DFT (r2SCAN) gives Y₂HfRh₂ (#127) a density of states at the Fermi energy of 0.74 per eV per atom. DFT (r2SCAN) predicts that Ca₂Ni₃AlAs₄ (#115) has a density of states at the Fermi energy of 0.46 per eV per atom.